| Crystal | System | Functional | Remark | non-dissociative adsorption energy (negative if bound) [eV] |
|---|---|---|---|---|
| non-crystalline SiO$_2$ with 4.1 surface OH groups per square nanometer | (cyclopentadienyl)tris(dimethylamido)hafnium adsorbed on a full inhibitor layer of (dimethylamino)dimethyl(octyl)silane (bound by SiMe2(nOct)(NMe2) + H* → SiC10H23* + C2H7N; 2.8 per nm²), less one molecule per cell,, surface cell area 1.45 nm² | ωB97M-V//r2SCAN+rVV10 | not checked against measurements; a better pose may have been missed; one patch of a glass that a learned potential made; the reference layer relaxed to a lower form; the slab has a lower form | -0.99 |
| bare W(110) surface | (diisopropylamino)silane adsorbed on a full inhibitor layer of butanethiol (bound by BuSH → C4H9S* + ½ H2; 6.1 per nm²), surface cell area 1.48 nm² | optB88-vdW//r2SCAN+rVV10 | not checked against measurements | -0.53 |
| Mo(110) with a (2×1) overlayer of 0.5 ML O in threefold hollow sites | tetrakis(dimethylamido)hafnium adsorbed on a full inhibitor layer of (dimethylamino)trimethylsilane (bound by SiMe3(NMe2) → SiC3H9* + C2H6N*; 1.1 per nm²), less one molecule per cell,, surface cell area 1.82 nm² | rev-vdW-DF2//r2SCAN+rVV10 | not checked against measurements | -2.66 |
| bare Cu(111) surface | HfCl4 adsorbed on a full inhibitor layer of phenylphosphonic acid (bound by PhPO3H2 → PC6H6O3* + ½ H2; 4.7 per nm²), less one molecule per cell,, surface cell area 1.48 nm² | optB88-vdW//r2SCAN+rVV10 | not checked against measurements; it binds more strongly between the inhibitors | -0.73 |